DFT results

Pd3Zr (P6_3/mmc)
functional: r2SCAN
V/N: 16.0 A^3/atom